{"compound": "F-43m AlP containing 7.6×10²⁰ cm⁻³ of Sn_Al defects (3.12% of Al sites)", "system": "periodic array of neutral dopants, at the undoped r2SCAN lattice, no spin-orbit coupling", "method": "LAK on r²SCAN geometries", "remark": "not checked against measurements", "VBM shift upon doping, with host-core alignment [eV]": -0.042, "Bloch character retained by the valence band edge [%]": 99, "Sn character of the VBM [%]": 0.8, "host-core-aligned shift of the conduction band minimum (CBM) with doping [eV]": -0.059, "unfolded weight at the conduction band edge Ec [%]": 99, "projection of the CBM state onto Sn [%]": 5.5}
{"compound": "α-Ga2O3:Al (R-3c) with Al_Ga on 3.12% of Ga sites, 1.3×10²¹ cm⁻³", "system": "periodic array of neutral dopants, at the undoped r2SCAN lattice, no spin-orbit coupling", "method": "HSE06 on r²SCAN geometries", "remark": "not checked against measurements", "VBM shift upon doping, with host-core alignment [eV]": 0.010, "Bloch character retained by the valence band edge [%]": 98, "Al character of the VBM [%]": 0.1, "host-core-aligned shift of the conduction band minimum (CBM) with doping [eV]": 0.037, "unfolded weight at the conduction band edge Ec [%]": 100, "projection of the CBM state onto Al [%]": 0.7}
{"compound": "F-43m AlP containing 3.8×10²⁰ cm⁻³ of Mg_Al defects (1.56% of Al sites)", "system": "periodic array of neutral dopants, at the undoped r2SCAN lattice, no spin-orbit coupling", "method": "r2SCAN", "remark": "not checked against measurements", "VBM shift upon doping, with host-core alignment [eV]": 0.067, "Bloch character retained by the valence band edge [%]": 84, "Mg character of the VBM [%]": 0.9, "host-core-aligned shift of the conduction band minimum (CBM) with doping [eV]": 0.025, "unfolded weight at the conduction band edge Ec [%]": 99, "projection of the CBM state onto Mg [%]": 0.2}
{"compound": "F-43m GaP containing 7.7×10²⁰ cm⁻³ of Te_P defects (3.12% of P sites)", "system": "periodic array of neutral dopants, at the undoped r2SCAN lattice, no spin-orbit coupling", "method": "TASK on r²SCAN geometries", "remark": "not checked against measurements", "VBM shift upon doping, with host-core alignment [eV]": -0.026, "Bloch character retained by the valence band edge [%]": 99, "Te character of the VBM [%]": 3.3, "host-core-aligned shift of the conduction band minimum (CBM) with doping [eV]": -0.086, "unfolded weight at the conduction band edge Ec [%]": 95, "projection of the CBM state onto Te [%]": 2.5}
{"compound": "InGaZnO4:Ge (R3m) at a doping concentration of 4.9×10²⁰ cm⁻³ (4% of Zn replaced)", "system": "crystal with Ga and Zn in separate layers, periodic array of neutral dopants, at the undoped r2SCAN lattice, no spin-orbit coupling", "method": "TASK on r²SCAN geometries", "remark": "not checked against measurements", "VBM shift upon doping, with host-core alignment [eV]": -0.030, "Bloch character retained by the valence band edge [%]": 85, "Ge character of the VBM [%]": 0.0, "host-core-aligned shift of the conduction band minimum (CBM) with doping [eV]": -0.111, "unfolded weight at the conduction band edge Ec [%]": 98, "projection of the CBM state onto Ge [%]": 1.1}
{"compound": "InGaZnO4:S (R3m) at a doping concentration of 7.7×10²⁰ cm⁻³ (1.56% of O replaced)", "system": "crystal with Ga and Zn in separate layers, periodic array of neutral dopants, site beside 1 Ga and 3 Zn, at the undoped r2SCAN lattice, site symmetry 3m, no spin-orbit coupling", "method": "TASK on r²SCAN geometries", "remark": "not checked against measurements; another form is close in energy, and other methods may prefer it", "VBM shift upon doping, with host-core alignment [eV]": 0.187, "Bloch character retained by the valence band edge [%]": 55, "S character of the VBM [%]": 19, "host-core-aligned shift of the conduction band minimum (CBM) with doping [eV]": 0.046, "unfolded weight at the conduction band edge Ec [%]": 99, "projection of the CBM state onto S [%]": 0.7}
{"compound": "InAlP2 (P-4m2) with Mg on 6.25% of the Al sites (6.8×10²⁰ cm⁻³)", "system": "ordered alloy, periodic array of neutral dopants, at the undoped r2SCAN lattice, no spin-orbit coupling", "method": "TASK on r²SCAN geometries", "remark": "not checked against measurements", "VBM shift upon doping, with host-core alignment [eV]": 0.046, "Bloch character retained by the valence band edge [%]": 98, "Mg character of the VBM [%]": 0.2, "host-core-aligned shift of the conduction band minimum (CBM) with doping [eV]": 0.050, "unfolded weight at the conduction band edge Ec [%]": 98, "projection of the CBM state onto Mg [%]": 0.2}
{"compound": "F-43m AlSb containing 5.4×10²⁰ cm⁻³ of Te_Sb defects (3.12% of Sb sites)", "system": "periodic array of neutral dopants, at the undoped r2SCAN+rVV10 lattice, no spin-orbit coupling", "method": "LAK on r²SCAN geometries", "remark": "not checked against measurements", "VBM shift upon doping, with host-core alignment [eV]": -0.057, "Bloch character retained by the valence band edge [%]": 99, "Te character of the VBM [%]": 1.3, "host-core-aligned shift of the conduction band minimum (CBM) with doping [eV]": -0.052, "unfolded weight at the conduction band edge Ec [%]": 94, "projection of the CBM state onto Te [%]": 4.5}
{"compound": "F-43m InSb containing 4.5×10²⁰ cm⁻³ of Ca_In defects (3.12% of In sites)", "system": "periodic array of neutral dopants, at the undoped r2SCAN+rVV10 lattice, no spin-orbit coupling", "method": "TASK on r²SCAN geometries", "remark": "not checked against measurements", "VBM shift upon doping, with host-core alignment [eV]": 0.020, "Bloch character retained by the valence band edge [%]": 97, "Ca character of the VBM [%]": 1.2, "host-core-aligned shift of the conduction band minimum (CBM) with doping [eV]": 0.115, "unfolded weight at the conduction band edge Ec [%]": 89, "projection of the CBM state onto Ca [%]": 0.1}
{"compound": "F-43m GaAs containing 6.9×10²⁰ cm⁻³ of Ca_Ga defects (3.12% of Ga sites)", "system": "periodic array of neutral dopants, at the undoped r2SCAN lattice, no spin-orbit coupling", "method": "TASK on r²SCAN geometries", "remark": "not checked against measurements", "VBM shift upon doping, with host-core alignment [eV]": 0.068, "Bloch character retained by the valence band edge [%]": 91, "Ca character of the VBM [%]": 2.6, "host-core-aligned shift of the conduction band minimum (CBM) with doping [eV]": 0.035, "unfolded weight at the conduction band edge Ec [%]": 88, "projection of the CBM state onto Ca [%]": 0.0}
{"compound": "Si (Fd-3m) with Be on 3.12% of the Si sites (1.5×10²¹ cm⁻³)", "system": "periodic array of neutral dopants, at the undoped r2SCAN lattice, no spin-orbit coupling", "method": "TASK on r²SCAN geometries", "remark": "not checked against measurements", "VBM shift upon doping, with host-core alignment [eV]": 0.370, "Bloch character retained by the valence band edge [%]": 91, "Be character of the VBM [%]": 6.6, "host-core-aligned shift of the conduction band minimum (CBM) with doping [eV]": 0.204, "unfolded weight at the conduction band edge Ec [%]": 98, "projection of the CBM state onto Be [%]": 1.1}
{"compound": "AlP (F-43m) with Sn on 1.56% of the Al sites (3.8×10²⁰ cm⁻³)", "system": "periodic array of neutral dopants, at the undoped r2SCAN lattice, no spin-orbit coupling", "method": "LAK on r²SCAN geometries", "remark": "not checked against measurements", "VBM shift upon doping, with host-core alignment [eV]": -0.020, "Bloch character retained by the valence band edge [%]": 99, "Sn character of the VBM [%]": 0.3, "host-core-aligned shift of the conduction band minimum (CBM) with doping [eV]": -0.035, "unfolded weight at the conduction band edge Ec [%]": 99, "projection of the CBM state onto Sn [%]": 3.4}
{"compound": "Br-substituted cubic ZnS (F-43m) ([Br] = 1.6×10²¹ cm⁻³, 6.25% of S sites)", "system": "periodic array of neutral dopants, at the undoped r2SCAN lattice, no spin-orbit coupling", "method": "r2SCAN", "remark": "not checked against measurements", "VBM shift upon doping, with host-core alignment [eV]": -0.090, "Bloch character retained by the valence band edge [%]": 95, "Br character of the VBM [%]": 2.1, "host-core-aligned shift of the conduction band minimum (CBM) with doping [eV]": -0.099, "unfolded weight at the conduction band edge Ec [%]": 97, "projection of the CBM state onto Br [%]": 1.7}
{"compound": "F-43m AlP containing 3.8×10²⁰ cm⁻³ of Be_Al defects (1.56% of Al sites)", "system": "periodic array of neutral dopants, at the undoped r2SCAN lattice, no spin-orbit coupling", "method": "TASK on r²SCAN geometries", "remark": "not checked against measurements", "VBM shift upon doping, with host-core alignment [eV]": 0.071, "Bloch character retained by the valence band edge [%]": 94, "Be character of the VBM [%]": 0.8, "host-core-aligned shift of the conduction band minimum (CBM) with doping [eV]": 0.042, "unfolded weight at the conduction band edge Ec [%]": 100, "projection of the CBM state onto Be [%]": 0.3}
{"compound": "AlAs (F-43m) with 6.25% of the Al atoms replaced by C (1.4×10²¹ cm⁻³)", "system": "periodic array of neutral dopants, at the undoped r2SCAN lattice, no spin-orbit coupling", "method": "HSE06 on r²SCAN geometries", "remark": "not checked against measurements", "VBM shift upon doping, with host-core alignment [eV]": 0.048, "Bloch character retained by the valence band edge [%]": 95, "C character of the VBM [%]": 1.2, "valence-band-edge spin splitting ΔEv (minority − majority) [eV]": 0.025, "host-core-aligned shift of the conduction band minimum (CBM) with doping [eV]": -0.012, "unfolded weight at the conduction band edge Ec [%]": 93}
{"compound": "Se-doped 2H-MoS2 (P63/mmc, 6.25% of S sites substituted, 2.3×10²¹ cm⁻³)", "system": "bulk layered crystal, periodic array of neutral dopants, at the undoped r2SCAN+rVV10 lattice, no spin-orbit coupling", "method": "LAK on r²SCAN+rVV10 geometries", "remark": "not checked against measurements", "VBM shift upon doping, with host-core alignment [eV]": 0.005, "Bloch character retained by the valence band edge [%]": 100, "Se character of the VBM [%]": 1.4, "host-core-aligned shift of the conduction band minimum (CBM) with doping [eV]": -0.017, "unfolded weight at the conduction band edge Ec [%]": 99, "projection of the CBM state onto Se [%]": 3.1}
{"compound": "Mn-substituted SnO2 (P42/mnm, Sn-site dopant fraction x = 4.17%, N_Mn = 1.1×10²¹ cm⁻³)", "system": "periodic array of neutral dopants, at the undoped r2SCAN lattice, no spin-orbit coupling", "method": "HSE06 on r²SCAN geometries", "remark": "not checked against measurements", "VBM shift upon doping, with host-core alignment [eV]": 0.067, "Bloch character retained by the valence band edge [%]": 95, "Mn character of the VBM [%]": 0.0, "valence-band-edge spin splitting ΔEv (minority − majority) [eV]": 0.036, "host-core-aligned shift of the conduction band minimum (CBM) with doping [eV]": 0.102, "unfolded weight at the conduction band edge Ec [%]": 92}
{"compound": "F-43m ZnSe containing 6.9×10²⁰ cm⁻³ of Ga_Zn defects (3.12% of Zn sites)", "system": "periodic array of neutral dopants, at the undoped r2SCAN lattice, no spin-orbit coupling", "method": "LAK on r²SCAN geometries", "remark": "not checked against measurements; its carriers are neither clearly free nor bound", "VBM shift upon doping, with host-core alignment [eV]": -0.017, "Bloch character retained by the valence band edge [%]": 99, "Ga character of the VBM [%]": 0.3, "valence-band-edge spin splitting ΔEv (minority − majority) [eV]": 0.012}
{"compound": "cubic SrTiO3 (Pm-3m) with Ta/(Ta+Ti) = 3.7% (6.2×10²⁰ cm⁻³)", "system": "periodic array of neutral dopants, at the undoped r2SCAN lattice, no spin-orbit coupling", "method": "r2SCAN", "remark": "not checked against measurements; forms that distort the whole host were lower", "VBM shift upon doping, with host-core alignment [eV]": -0.046, "Bloch character retained by the valence band edge [%]": 100, "Ta character of the VBM [%]": 0.0, "host-core-aligned shift of the conduction band minimum (CBM) with doping [eV]": 0.029, "unfolded weight at the conduction band edge Ec [%]": 99, "projection of the CBM state onto Ta [%]": 2.1}
{"compound": "F-43m AlSb containing 2.7×10²⁰ cm⁻³ of Sn_Al defects (1.56% of Al sites)", "system": "periodic array of neutral dopants, at the undoped r2SCAN+rVV10 lattice, no spin-orbit coupling", "method": "TASK on r²SCAN geometries", "remark": "not checked against measurements", "VBM shift upon doping, with host-core alignment [eV]": -0.007, "Bloch character retained by the valence band edge [%]": 99, "Sn character of the VBM [%]": 0.5, "valence-band-edge spin splitting ΔEv (minority − majority) [eV]": 0.007, "host-core-aligned shift of the conduction band minimum (CBM) with doping [eV]": 0.005, "unfolded weight at the conduction band edge Ec [%]": 88}
{"compound": "InGaZnO4:Y (R3m) at a doping concentration of 7.7×10²⁰ cm⁻³ (6.25% of In replaced)", "system": "crystal with Ga and Zn in separate layers, periodic array of neutral dopants, at the undoped r2SCAN lattice, no spin-orbit coupling", "method": "r2SCAN", "remark": "not checked against measurements", "VBM shift upon doping, with host-core alignment [eV]": -0.002, "Bloch character retained by the valence band edge [%]": 99, "Y character of the VBM [%]": 0.1, "host-core-aligned shift of the conduction band minimum (CBM) with doping [eV]": 0.078, "unfolded weight at the conduction band edge Ec [%]": 97, "projection of the CBM state onto Y [%]": 0.5}
{"compound": "InGaZnO4 in the R3m structure with 11.1% Y occupancy of the Ga positions (dopant density 1.4×10²¹ cm⁻³)", "system": "crystal with Ga and Zn in separate layers, periodic array of neutral dopants, at the undoped r2SCAN lattice, no spin-orbit coupling", "method": "r2SCAN", "remark": "not checked against measurements", "VBM shift upon doping, with host-core alignment [eV]": 0.017, "Bloch character retained by the valence band edge [%]": 97, "Y character of the VBM [%]": 0.3, "host-core-aligned shift of the conduction band minimum (CBM) with doping [eV]": 0.131, "unfolded weight at the conduction band edge Ec [%]": 93, "projection of the CBM state onto Y [%]": 1.3}
{"compound": "Ga:CdS in the wurtzite (P6₃mc) phase at [Ga] = 1.2×10²¹ cm⁻³ (6.25% of the Cd sites)", "system": "periodic array of neutral dopants, at the undoped r2SCAN+rVV10 lattice, no spin-orbit coupling", "method": "TASK on r²SCAN geometries", "remark": "not checked against measurements", "VBM shift upon doping, with host-core alignment [eV]": -0.067, "Bloch character retained by the valence band edge [%]": 92, "Ga character of the VBM [%]": 0.2, "host-core-aligned shift of the conduction band minimum (CBM) with doping [eV]": -0.405, "unfolded weight at the conduction band edge Ec [%]": 73, "projection of the CBM state onto Ga [%]": 19}
{"compound": "GaAlAs2:Cd (P-4m2, [Cd] = 6.8×10²⁰ cm⁻³, 6.25% of Ga sites)", "system": "ordered alloy, periodic array of neutral dopants, at the undoped r2SCAN lattice, no spin-orbit coupling", "method": "TASK on r²SCAN geometries", "remark": "not checked against measurements", "VBM shift upon doping, with host-core alignment [eV]": 0.117, "Bloch character retained by the valence band edge [%]": 91, "Cd character of the VBM [%]": 3.6, "host-core-aligned shift of the conduction band minimum (CBM) with doping [eV]": 0.064, "unfolded weight at the conduction band edge Ec [%]": 85, "projection of the CBM state onto Cd [%]": 0.3}